We ran HSE06 hybrid DFT on double perovskite Ba₂MnMoO₆ (Fm-3m, no. 225) and found that its calculated energy gap is 2.47 eV.